First-principles data

Crystal  Symmetry  System  Theory  Remark  Result
a shorted capacitor of wurtzite Al0.67Sc0.33N (0001) between Pt(111) electrodes  -  8 cation planes thick, ordered alloy with zigzag chains of the rarer cation, fcc Pt strained to fit the film, abrupt single-domain model, with 2/3 N added for each outermost cation at its top interface, polarized toward the top interface  PBEsol on r²SCAN+rVV10 geometries  not checked against measurements  out-of-plane electric field in the film (negative if it opposes the polarization) 2.2 MV/cm
gamma-indium monoselenide  R3m  F interstitial defect  HSE  a lower state may be missing; this method missed its lab check  highest stable charge 0.00 e; lowest stable charge -1 e
low-cristobalite SiO2 (101) facet terminated by single silanols at 4.9/nm²  -  F atom (in a molecule with no bond to the surface; bonded to C; one of 6 alike) of intact adsorbed hexafluoroacetylacetone (enol), coverage 0.61 per nm²  HSE06 ΔSCF on r²SCAN+rVV10 geometries  its lab check passed, but had no case like this  core-level F 1s binding energy (from the vacuum level of the adsorbate-free surface, calibrated to one measured line) 694.56 eV
the gas-phase dissociative electron attachment e⁻ + MoCl4(NEt2) → MoCl3(NEt2) + Cl⁻  -  -  PBE0-D3(BJ)//ωB97X-D3(BJ)  not checked against measurements  thermochemical threshold energy at 0 K -1.15 eV